Heusler Ni2HfAl (space group Fm-3m) was studied in r²SCAN, where its r2SCAN logarithmically averaged phonon energy ħω_log equals 10.9 meV, its clean-limit London penetration depth (r2SCAN) equals 54 nm, its clean-limit coherence length (r2SCAN) equals 127 nm, its superconducting gap variation over the Fermi surface (r2SCAN) equals 51 % and its r2SCAN-calculated λ × mean-squared phonon energy equals 142 meV².

Co5Ni3Al18 (space group Cm) (compare: mixture) was studied in RPBE, where its Eg (RPBE) equals 0.00 eV.

Within Boltzmann equation in r2SCAN, with S's mass set to 82.9, Ga₂CS (space group I-42d) (temperature: 300, mass of: S, mass: 82.9) is found to have a relative coherence contribution to the lattice thermal conductivity at 300 K (BTE, r2SCAN, one element's mass changed) of 0.62 %, a four-phonon contribution to the total scattering rate of heat-carrying phonons at 300 K with one element's mass modified (BTE, r2SCAN) of 7.8 %, a Λ50 at 300 K (phonon BTE, r2SCAN, mass of one element changed) of 123.4 nm, a κph,a (300 K, r2SCAN BTE, modified mass for one atomic species) of 25.84 W m⁻¹ K⁻¹, a phonon thermal conductivity along the b axis at T = 300 K from r²SCAN Boltzmann transport calculations with the mass of one atomic species modified of 25.84 W m⁻¹ K⁻¹ and a phonon thermal conductivity in the c direction at 300 K from the BTE with r2SCAN force constants and one element assigned a different mass of 30.14 W m⁻¹ K⁻¹.

Within r²SCAN, Ca2RhCu3 (space group R-3m) is found to have a mean interband contribution to Im ε between 800 and 2500 nm of 38.0, an average 700–1350 nm optical absorption per particle volume for a small spherical nanoparticle in water of 5.1 μm² per μm³ and an average 400–700 nm optical absorption per particle volume for a small spherical nanoparticle in water of 19.9 μm² per μm³.

Within r2SCAN+rVV10 with independent particles and HSE06's gap, MgCu₂SiTe₄ (space group I-42m) is found to have a variation of the optical absorption onset with polarisation of 0.00 eV, an independent-particle electronic dielectric constant of 8.64, a photovoltaic efficiency limit for an absorber thickness of 500 nm of 26.1 % and a linear absorption coefficient at a wavelength of 589 nm of 6.98 per μm.

GaZn₂CuSe₄ (space group I-4) was studied in r²SCAN, where its shear modulus μ equals 31 GPa and its modulus of elasticity in tension equals 81 GPa.

Within r²SCAN, AgPd₂Ca₆ (space group P-31m) is found to have a volume per atom of 33.3 A^3/atom.

Ta₂SrBa₃O₉ (space group P6₃/mmc) was studied in r2SCAN with the gap of HSE06, with independent particles, where its n_max at 633 nm equals 1.96.

Experiment gives Al2O3 (R-3c) a shear modulus of 158 GPa (corundum, ceramic, 99.9% pure, 1-6 um grains) and a Young's modulus of 380 GPa (corundum, synthetic). alpha-aluminium oxide was studied in r2SCAN+rVV10, where its shear modulus μ equals 167 GPa and its modulus of elasticity in tension equals 412 GPa.

Cd₂Cu₉Ca (space group P4/mbm) was studied in r²SCAN, where its shear modulus μ equals 41 GPa and its modulus of elasticity in tension equals 109 GPa.

Within r2SCAN+rVV10, for the best-conducting or the mean polarisation, CuNi₂Ca₂ (space group Immm) is found to have an energy of the lowest-lying plasmon mode for the most conducting or the mean polarization of 7.70 eV.

Within r²SCAN, Nd₅AsSe₄ (space group Immm) is found to have an incompressibility of 78 GPa.

Within AMSET without the carriers' screening of phonons (r2SCAN's bands fitted to HSE06's, with spin-orbit coupling), ZrK₂Te₃ (space group P2₁/c) is found to have a relative contribution of polar optical phonons to electron scattering in the pure crystal at 600 K of 93 %, an n-type power factor anisotropy at 600 K (AMSET, best-axis peak over worst-axis value at the same doping) of 164.4, a peak n-type thermoelectric power factor S²σ at 600 K along the most favorable axis, from AMSET of 16.3 μW/(cm K²), an electron conductivity σn at 600 K (10¹⁹ electrons/cm³, AMSET) of 15 S/cm and an AMSET carrier mobility at an n-type doping level of 10¹⁹ cm⁻³ and T = 600 K of 10 cm²/Vs.

The (01-12) surface of Na2Sr2Ag15 (space group R-3m) was studied in GGA-PBEsol, where its E_vac − EF equals 3.49 eV.

Within r2SCAN+rVV10, Sc₃Tl₂Te₆ (space group C2/m) is found to have a ρ of 6.07 g/cm3, an E_compound − E_competing phases of 30 meV/atom, a crystal binding energy relative to isolated atoms of 4.00 eV/atom and an electronic DOS g(EF) of 0.28 per eV per atom.

Within HSE06, Ga2AlAsSe3 (space group P1) is found to have a calculated bandgap energy of 2.02 eV.

Within r2SCAN+rVV10, Cu2MgIn2S5 (space group Cm) is found to have a volume per atom of 21.3 A^3/atom.

Mo₃Te₄ (space group R-3) was studied in r²SCAN, where its ratio of the second-largest to the largest principal plasma energy equals 1, its flat-surface absorptance averaged over the solar spectrum equals 60 %, its luminous transmittance in daylight (200 nm film) equals 0.00 %, its localised surface plasmon Q factor (−ε1/ε2) for 555 nm light equals 0.00, its spectral reflectance at 555 nm equals 38 % and its 555 nm reflectivity contrast between light polarizations equals 4 points.

SrTcN3 (space group C2/c) was studied in HSE06, where its calculated bandgap energy equals 2.57 eV.

GaIn₃O₆ (space group R-3) was studied in DD-r2SCANH with spin-orbit coupling, where its calculated bandgap energy equals 3.97 eV.

Experiment gives MnMoO4 (monoclinic, C2/m) a formation enthalpy of -1191.6 kJ/mol (298 K). wolframite-type manganese molybdate (space group P2/c) was studied in r²SCAN, where its formation enthalpy equals -2.16 eV/atom.

AuSc₂ (space group Pnma) was studied in r²SCAN, where its net spin moment equals 0.00 μB/atom.

W₂GdRbO₈ (space group C2/c) was studied in r2SCAN+U, where its formation enthalpy equals -2.70 eV/atom.

ZnBa₂N₂ (space group I4/mmm) was studied in r²SCAN, where its formation enthalpy equals -0.61 eV/atom.